GGA-PBEsol gives Ta12CrGa5C6 in P-62m a volume of 13.9 Å³/atom. r²SCAN predicts that Zn2Sr2SiN4 in Ccce has a volume of 13.3 Å³/atom. r²SCAN predicts that ordered Sc0.5Ga0.5N in P3m1 has a volume of 11.7 Å³/atom. r²SCAN predicts that ThCr2Si2-type Co2SrSi2 in I4/mmm has a volume of 16.5 Å³/atom. r²SCAN gives V2CN4 in Cmc21 a volume of 16.4 Å³/atom. r2SCAN+rVV10 predicts that VSn2O4F in P21/c has a volume of 13.3 Å³/atom. GGA-PBEsol gives Ga5MnTi2 in P4/mmm a volume of 14.3 Å³/atom. optB86b-vdW predicts that SbBrCl6 in C2/m has a volume of 29.5 Å³/atom. r²SCAN predicts that In3La2N5 in Cm has a volume of 17.4 Å³/atom. r2SCAN+rVV10 predicts that Au3MoP2 in P4/mmm has a volume of 15.7 Å³/atom. r²SCAN gives Y2Sr2CP2 in Cc a volume of 24.0 Å³/atom. r²SCAN gives Hf2CuO5 in P-1 a volume of 12.6 Å³/atom. r²SCAN gives AlZr6Ge in P-1 a volume of 21.2 Å³/atom. r2SCAN+D4 gives CrCuF8 in I4/m a volume of 13.5 Å³/atom. r²SCAN gives GaZnN2 in P3m1 a volume of 12.5 Å³/atom. r2SCAN+rVV10 gives FeY2S4 in P-1 a volume of 21.4 Å³/atom. r2SCAN+rVV10 gives TcMoBr7 in P-1 a volume of 28.3 Å³/atom. r²SCAN gives InPd3 in P63/mmc a volume of 16.0 Å³/atom. r²SCAN predicts that NbIn2O3 in P-1 has a volume of 16.1 Å³/atom. r²SCAN predicts that ZrAu2Pt2O5 in Pmn21 has a volume of 13.3 Å³/atom. r²SCAN gives InZn2Co in P21/c a volume of 16.9 Å³/atom. r²SCAN gives TaCoZn3N4 in P-1 a volume of 12.0 Å³/atom. r2SCAN+rVV10 gives Bi4In3AgMg in P-43m a volume of 33.8 Å³/atom. r2SCAN+rVV10 gives Ir2Au2Te5 in P21/m a volume of 23.9 Å³/atom.